With HSE06 on r²SCAN geometries, we obtain for an O atom (bonded to 2 In and 1 Ga; 2.52 Å from the defect) at interstitial H (charge -1; as a hydroxyl; nearest metals Ga at 2.4 Å, Ga at 2.5 Å, Ga at 2.5 Å, Ga at 2.8 Å and In at 2.9 Å) in a-In-Ga-O (cation ratio In:Ga = 1:1) (remark: such values missed their lab check; a learned potential made the glass; it may ionize in a larger cell; metals trap two of the electrons, and in HSE06 such forms are almost never as stable as charge +1; includes a lasting rearrangement of the glass) a NQCC C_Q for ¹⁷O of 5.19 MHz.
Calculations on an O atom (bonded to 2 Ga and 1 Zn; 3.77 Å from the defect) at interstitial H (charge +1; as a hydroxyl; nearest metals Zn at 2.5 Å, In at 2.6 Å, Zn at 2.6 Å, Ga at 2.7 Å and Zn at 2.9 Å) in amorphous InGaZnO4 of low density (5.53 g/cm³) with HSE06 on r²SCAN geometries (remark: such values missed their lab check; a learned potential made the glass; the structure isn't a minimum in HSE06; includes a lasting rearrangement of the glass) yield a NQCC C_Q for ¹⁷O of 6.45 MHz.
With LAK on r²SCAN geometries, we obtain for Sb-substituted SiGe (F-43m, Ge-site dopant fraction 6.25%, dopant concentration 1.5×10²¹ cm⁻³) (ordered alloy, periodic array of neutral dopants, at the undoped r2SCAN lattice, no spin-orbit coupling) (remark: the same calculation in HSE06 missed its lab check; the sampled k-points may miss some valleys) an electron optical effective mass (undoped host, same electron concentration, jellium background) of 0.406 m_e and an unscreened plasma frequency of the undoped host with the same number of electrons in a jellium background of 2.23 eV.
With ωB97M(2)//PBE0-D3(BJ), we obtain for the gas-phase reaction [Ge(OH)2]2 → 2 Ge(OH)2 (remark: not checked against measurements) a dissociation enthalpy at 298 K of 89.1 kJ mol⁻¹.